We ran PBEsol on rescaled r2SCAN geometries on the bound vacancy–helium pair in cubic tantalum metal (Im-3m) (remark: not checked against measurements) and found that its log10 of the vacancies per host atom needed to trap half of the He (100 °C) is -22.3, its log10 of the vacancies per host atom needed to trap half of the He (400 °C) is -12.4 and its log10 of the vacancies per host atom needed to trap half of the He (800 °C) is -7.8.